Cs₂LuAgF₆(110) slab in Fm3̄m, cubic, 6.4 Å slab | r2SCAN | E_surf: 0.33 J/m^2
ScGaN₂(010) slab in C2/m, monoclinic, 6.2 Å slab | HSE12s (remark: doubtful: the cells may differ in a second way, such as a distortion that only some of them made, so their differences needn't come from the stated change) | calculated Eg^dir: 1.862 eV
Mn₂CoAl(110) slab in P4mm, tetragonal, 6.0 Å slab | HSE06 | average DOS within approximately ±0.2 eV of the Fermi level: 0.366 states/eV per atom | spin polarisation in the vicinity of the Fermi level: -26.71 % | max. atomic spin moment ms: 4.179 μ_B
LiSnBr₃, neutral v(Sn) center in a sheet, 20 atoms/cell | HSE06 (remark: doubtful) | calculated largest gap near EF: 1.899 eV
Mn₃FeB₂C₂ in Pm, monoclinic | r2SCAN | heat of formation: -0.03 eV atom⁻¹
SiGeBi₆O₁₄ in C2, monoclinic | r2SCAN | average distance between Ge and its 6 nearest neighbours: 1.942 Å | average distance between Si and its 6 nearest neighbours: 1.840 Å
Au3Ag in I4/mmm, Li substituting for Au (site 1 of 2), 1 in 24 | r2SCAN | substitution energy E_sub: -1.04 eV
Nb₂MoGe₆ in C222, orthorhombic | PBEsol | lowest zone-center optical phonon frequency (negative if imaginary): 105.9 1/cm